First-principles data

1. orthorhombic La5IrGa2(100) surface (Pbam, No. 55), slab thickness = 7.9 Å: HSE density of states within about 0.2 eV of the Fermi level 0.817 states/eV per atom
2. rhombohedral Ti3GaC (R-3m, No. 166), substitutional Pb on the Ga site (Pb(Ga)), 1 out of 7: r²SCAN lattice constant a 5.884 Å, lattice constant c 7.207 Å, mean distance from the doped site to its 12 nearest neighbours 3.026 Å, change in volume per atom 1.079 %